Q: What does MACE-MPA-0 (machine-learned potential) give for Pd₃PtP₂Te₆ [P3̄m1]?
A: The bulk modulus B0 is 42 GPa.

Task: estimate the LDA result for a substitutional Ag impurity at the Ta site (3-fold site) in epsilon-TaN [P6̄2m] (substituted fraction x = 1/18) (remark: doubtful: it includes the strain energy of another functional's geometry).
Answer: substitutional energy 4.93 eV

Q: What does PBEsol give for the (110) surface of V4MoIr5 [P4/mmm] (7.7 Å film)?
A: The surface energy σ is 3.44 J m⁻².

Q: What does AM05 give for the (101) surface of Sr3Ti2O6 [I4/mmm] (11.5 Å film) (remark: doubtful: it includes the strain energy of another functional's geometry)?
A: The surface energy σ is 1.01 J m⁻².

Task: estimate the r2SCAN result for the (1 0 0) PtSnTe surface [Pca2₁] (9.7 Å thick layer).
Answer: ⟨dNN⟩ 2.621 Å, distance between the top and bottom atomic planes of the slab 8.225 Å and minimum interatomic distance 2.550 Å

Task: estimate the r2SCAN result for Ta2MoN3 [Pmc21].
Answer: DOS within ~0.4 eV of EF 0.408 states/eV per atom

Q: What does HSE06 give for a neutral Ga vacancy defect in Rh₅Ga₂Ge [Pbam] (32-atom supercell, referenced to the pure elements) (remark: doubtful: it includes the strain energy of another functional's geometry)?
A: The defect formation energy is 3.90 eV.

Q: What does LDA give for the (110) surface of MnBiO4 [I41/amd] (10.2 Å film)?
A: The net magnetization is 0.33 μB per atom.

Task: estimate the optB88-vdW result for a substitutional Ga impurity at the B site in SrIr₂B₂ [Fddd] (substituted fraction x = 1/12) (remark: doubtful: it includes the strain energy of another functional's geometry).
Answer: substitutional energy 1.01 eV

Task: estimate the r2SCAN-L result for SrIrRhO₆ [P312].
Answer: DOS within ~0.4 eV of EF 0.621 states/eV per atom, spin polarisation near the Fermi level 14.59 %, largest atomic spin magnetic moment 0.823 μB and SrIr₂O₆–SrRh₂O₆ mixing energy (P3̄1m endmembers as reference) -22.03 meV per atom

Q: What does PBEsol give for Pt₅Cu [C2/m]?
A: The lowest zone-center optical phonon frequency (negative if imaginary) is 83.57 1/cm.

Task: estimate the r2SCAN result for the (0 1 0) CdZn₃Se₂Te₂ surface [Cm] (10.5 Å thick layer).
Answer: IP 5.69 eV

Q: What does PBEsol give for a substitutional N impurity at the O site (next to 2 Cd and 2 Zn) in CdZn₄O₅ [Imm2] (substituted fraction x = 1/15)?
A: The net magnetic moment of the simulation cell (spin only) is 1 μB and the largest atomic spin magnetic moment is 0.448 μB.

Q: What does N12 give for Ca₈Zn₆CdIn [Cmmm]?
A: The DOS within ~0.4 eV of EF is 0.667 states/eV per atom.

Task: estimate the BEEF-vdW result for MnFeAu₄Zn₂ [P4/mmm].
Answer: DOS within ~0.4 eV of EF 0.515 states/eV per atom, spin polarisation near the Fermi level -45.31 %, largest atomic spin magnetic moment 3.773 μB and orbital magnetic moment of the most magnetic element -0.014 μB

Task: estimate the MACE-MPA-0 (machine-learned potential) result for the (0001) surface of Fe2Co2Ge [R-3m] (12.4 Å film).
Answer: surface energy σ 2.31 J m⁻²

Q: What does v2-sregTM give for ThCr2Si2-type HoFe2Si2 [I4/mmm]?
A: The net magnetization is 0.99 μB per atom.

Q: What does HSE06 give for Fe₈Au [C2/m]?
A: The DOS within ~0.4 eV of EF is 0.400 states/eV per atom, the spin polarisation near the Fermi level is -45.60 % and the largest atomic spin magnetic moment is 3.091 μB.

Task: estimate the HSE03 result for the (0 1 0) PuNiC₂ surface [Amm2] (4.5 Å thick layer).
Answer: net magnetization 1.42 μB per atom

Q: What does PBEsol give for Sn2Ge3Si [Cm]?
A: The polycrystalline shear modulus in the Voigt-Reuss-Hill approximation is 37.24 GPa, the E_Hill is 92.48 GPa, the Poisson's ratio (Voigt–Reuss–Hill average) is 0.241, the longitudinal wave velocity of the polycrystalline aggregate is 4.597 km/s, the polycrystalline shear wave velocity is 2.683 km/s and the Debye temperature (elastic) is 299.6 K.

Task: estimate the SCAN+rVV10 result for the (010) surface of In2Al3Sb5 [Imm2] (11.1 Å film).
Answer: theoretical bandgap energy 0.76 eV

Q: What does r2SCAN give for a substitutional Sb impurity at the As site (next to 4 In) in In₃GaPAs₃ [P1] (substituted fraction x = 1/12)?
A: The unit-cell parameter a is 4.222 Å, the cell length b is 7.315 Å, the c-axis length is 7.320 Å, the mean dopant-site bond length (CN = 4) is 2.752 Å and the change in average atomic volume is 1.416 %.

Task: estimate the TASK result for LaAgOSe [P4/nmm].
Answer: electron effective mass 0.36 m_e

Task: estimate the HSE06 result for HfPTe [Immm] (remark: doubtful: it includes the strain energy of another functional's geometry).
Answer: enthalpy of formation -0.98 eV atom⁻¹

Task: estimate the rVV10 result for As substituting for Te in SbTeBr [P3m1] (1 in 9) (remark: doubtful).
Answer: substitutional energy 0.86 eV

Q: What does LDA give for TiVNi2Si4 [I4/mmm]?
A: The theoretical bandgap energy is 0.00 eV.

Task: estimate the WC result for Ca₄SnTe₅ [I4/mmm].
Answer: theoretical bandgap energy 0.73 eV

Task: estimate the WC result for NaCu₃ZrSe₂S₂ [Cmm2].
Answer: theoretical bandgap energy 1.19 eV

Q: What does PBEsol give for LaO₂ [Immm]?
A: The enthalpy of formation is -2.89 eV atom⁻¹.

Task: estimate the PET-OMat-S (machine-learned potential) result for Zn substituting for In in antiperovskite Sc3InN [Pm-3m] (1 in 7).
Answer: substitutional energy 0.62 eV

Task: estimate the MS-PBEl result for Ca₂Ag₄SnGe₃ [Amm2] (remark: doubtful: it includes the strain energy of another functional's geometry).
Answer: enthalpy of formation -0.35 eV atom⁻¹

Q: What does r2SCAN give for PtCu3Zn [C2/m]?
A: The enthalpy of formation is -0.20 eV atom⁻¹.